Within DFT-HSE06, Si on Hf's site near the interface of monoclinic HfO2(001) on amorphous SiO2 (0.4 Å into the monoclinic HfO2 from interface 2, at a site bonded to 7 O) (remark: one site in one model) is found to have a total spin moment in charge state -2 of 0.00 μB, a d_min of the Si atom (bond to O, q = -2) of 1.662 Å and an intrinsic atomic orbital charge, Si atom, q = -2 of 1.01 e.